Simulation summary

r²SCAN+D3(BJ)-ATM run on Al2GaInO6(001) surface (No. 15), film thickness 10.4 Å finished: VBM depth below vacuum = 7.19 eV